Simulation summary

| Formula | Space group | System | Method | Remark | Result |
|---|---|---|---|---|---|
| SrPd2As2 | I4/mmm | - | rev-vdW-DF2 | - | average DOS within approximately ±0.2 eV of the Fermi level 0.408 states/eV per atom |
| SnCdS2 | P4/mmm | - | r2SCAN | - | average DOS within approximately ±0.2 eV of the Fermi level 0.158 states/eV per atom; mean Fermi velocity ⟨vF⟩ 6.915 10⁵ m/s |
| Li3Au | Fm-3m | - | LDA | - | average DOS within approximately ±0.2 eV of the Fermi level 0.327 states/eV per atom; mean Fermi velocity ⟨vF⟩ 7.218 10⁵ m/s; Voigt–Reuss–Hill shear modulus 12.04 GPa; Young's modulus E in the Hill approximation 33.03 GPa; C11 45.51 GPa; C12 41.56 GPa |
| L10 CuNi | P4/mmm | - | PBE | doubtful | average DOS within approximately ±0.2 eV of the Fermi level 1.213 states/eV per atom |
| Fe2RuNi | R-3m | at the lattice parameters of Fe2CoNi | PW91 | - | average DOS within approximately ±0.2 eV of the Fermi level 1.342 states/eV per atom; mean Fermi velocity ⟨vF⟩ 2.878 10⁵ m/s; spin polarisation near the Fermi level 4.89 %; highest spin moment of any atom 1.668 Bohr magnetons |
| HfTaV2Si4 | Pmmm | - | PBEsol | - | average DOS within approximately ±0.2 eV of the Fermi level 0.593 states/eV per atom |
| Hg3Bi2 | P-3m1 | - | PBE | doubtful | average DOS within approximately ±0.2 eV of the Fermi level 0.519 states/eV per atom |
| PtGe3Se3Te | P4/mmm | +1% uniaxial strain parallel to [110] | r2SCAN | doubtful | average DOS within approximately ±0.2 eV of the Fermi level 0.222 states/eV per atom |